Simulation summary

RPBE on rescaled r2SCAN geometries gives a free-standing 1.11 nm thick (0001) film of MoP in P-6m2 (7 atomic layers, both faces Mo-terminated, with 5.5 Cl atoms/nm² adsorbed in an ordered layer on the top face) a density of states at the Fermi level (per atom of the conductor) of 0.977 states/(eV atom). LDA on PBEsol geometries gives random substitution of nitrogen by boron in NTi in Fm3̄m, #225 (24% of N sites, equivalent to 12.0 per 100 total lattice sites) a density of states at the Fermi level of 0.36 states/(eV atom).